DFT results

[DFT-r2SCAN] ThCN (space group C2/m): B/G = 2.89, v_l = 4.30 km/s, transverse sound velocity = 2.09 km/s, Debye-averaged speed of sound = 2.35 km/s, Debye temperature = 272 K, lower limit of lattice thermal conductivity = 0.71 W m⁻¹ K⁻¹
[DFT-r2SCAN] Ag4TeO5 (space group I4/m): B/G = 2.77, v_l = 4.22 km/s, transverse sound velocity = 2.08 km/s, Debye-averaged speed of sound = 2.34 km/s, Debye temperature = 290 K, lower limit of lattice thermal conductivity = 0.81 W m⁻¹ K⁻¹
[DFT-r2SCAN] Mg2FeCoGe2 (space group Ibam) (remark: metallic, and in good metals electrons carry most of the heat): B/G = 1.65, v_l = 5.27 km/s, transverse sound velocity = 3.05 km/s, Debye-averaged speed of sound = 3.39 km/s, Debye temperature = 400 K, lower limit of lattice thermal conductivity = 1.0 W m⁻¹ K⁻¹
[DFT-r2SCAN] TaPd6Cu (space group P4/mmm) (remark: metallic, and in good metals electrons carry most of the heat): B/G = 2.79, v_l = 4.79 km/s, transverse sound velocity = 2.36 km/s, Debye-averaged speed of sound = 2.65 km/s, Debye temperature = 322 K, lower limit of lattice thermal conductivity = 0.88 W m⁻¹ K⁻¹
[DFT-r2SCAN] CaZrTeO6 (space group P312): B/G = 2.07, v_l = 5.96 km/s, transverse sound velocity = 3.23 km/s, Debye-averaged speed of sound = 3.61 km/s, Debye temperature = 449 K, lower limit of lattice thermal conductivity = 1.2 W m⁻¹ K⁻¹
[DFT-r2SCAN] Ir2AuB2 (space group I4/mmm) (remark: metallic, and in good metals electrons carry most of the heat): B/G = 2.36, v_l = 4.61 km/s, transverse sound velocity = 2.40 km/s, Debye-averaged speed of sound = 2.68 km/s, Debye temperature = 348 K, lower limit of lattice thermal conductivity = 0.99 W m⁻¹ K⁻¹
[DFT-r2SCAN] LaSc2In2 (space group P4/mbm) (remark: metallic, and in good metals electrons carry most of the heat): B/G = 1.61, v_l = 4.34 km/s, transverse sound velocity = 2.53 km/s, Debye-averaged speed of sound = 2.80 km/s, Debye temperature = 284 K, lower limit of lattice thermal conductivity = 0.61 W m⁻¹ K⁻¹
[DFT-r2SCAN] La2AuGaAl6 (space group P4mm) (remark: metallic, and in good metals electrons carry most of the heat): B/G = 1.69, v_l = 5.14 km/s, transverse sound velocity = 2.96 km/s, Debye-averaged speed of sound = 3.29 km/s, Debye temperature = 356 K, lower limit of lattice thermal conductivity = 0.81 W m⁻¹ K⁻¹
[DFT-r2SCAN] BaAgCuS2 (space group Cmme): B/G = 3.30, v_l = 3.73 km/s, transverse sound velocity = 1.73 km/s, Debye-averaged speed of sound = 1.95 km/s, Debye temperature = 207 K, lower limit of lattice thermal conductivity = 0.51 W m⁻¹ K⁻¹
[DFT-r2SCAN] Co5Ir (space group C2/m) (remark: metallic, and in good metals electrons carry most of the heat): B/G = 2.09, v_l = 5.53 km/s, transverse sound velocity = 2.99 km/s, Debye-averaged speed of sound = 3.34 km/s, Debye temperature = 438 K, lower limit of lattice thermal conductivity = 1.2 W m⁻¹ K⁻¹
[DFT-r2SCAN] RuPd3As2 (space group Ibam) (remark: metallic, and in good metals electrons carry most of the heat): B/G = 5.17, v_l = 4.32 km/s, transverse sound velocity = 1.69 km/s, Debye-averaged speed of sound = 1.92 km/s, Debye temperature = 227 K, lower limit of lattice thermal conductivity = 0.68 W m⁻¹ K⁻¹
[r²SCAN+rVV10] TaVTe4 (space group P2/m) (remark: metallic, and in good metals electrons carry most of the heat): B/G = 1.56, v_l = 2.73 km/s, transverse sound velocity = 1.60 km/s, Debye-averaged speed of sound = 1.78 km/s, Debye temperature = 175 K, lower limit of lattice thermal conductivity = 0.36 W m⁻¹ K⁻¹
[r²SCAN+rVV10] Ba2MgAg3Sb4 (space group P-4m2) (remark: metallic, and in good metals electrons carry most of the heat): B/G = 2.15, v_l = 3.66 km/s, transverse sound velocity = 1.96 km/s, Debye-averaged speed of sound = 2.19 km/s, Debye temperature = 216 K, lower limit of lattice thermal conductivity = 0.46 W m⁻¹ K⁻¹
[DFT-r2SCAN] double perovskite Ba2LuRuO6: B/G = 1.67, v_l = 6.05 km/s, transverse sound velocity = 3.49 km/s, Debye-averaged speed of sound = 3.88 km/s, Debye temperature = 477 K, lower limit of lattice thermal conductivity = 1.2 W m⁻¹ K⁻¹
[DFT-r2SCAN] Mg4In3Sn2 (space group P-1) (remark: metallic, and in good metals electrons carry most of the heat): B/G = 3.29, v_l = 3.53 km/s, transverse sound velocity = 1.64 km/s, Debye-averaged speed of sound = 1.85 km/s, Debye temperature = 192 K, lower limit of lattice thermal conductivity = 0.46 W m⁻¹ K⁻¹
[DFT-r2SCAN] Ca4MgAl2Si3O14 (space group P1): B/G = 2.15, v_l = 7.35 km/s, transverse sound velocity = 3.93 km/s, Debye-averaged speed of sound = 4.39 km/s, Debye temperature = 562 K, lower limit of lattice thermal conductivity = 1.6 W m⁻¹ K⁻¹